| crystal | space group | case | method | remark | result |
|---|---|---|---|---|---|
| ZnMgSe2 | P-4m2 | Ar interstitial defect (Ar_i), an ordered alloy | DD-RSH-CAM | - | dNN(Ar–Zn) at q = +2 2.73 Å; dNN(Ar–Mg) at q = 0 2.52 Å |
| SnZn2O4 | P4122 | Ar interstitial defect (Ar_i) | r²SCAN | the guest may have taken a host atom's site | dNN(Ar–Zn) at q = +2 2.56 Å |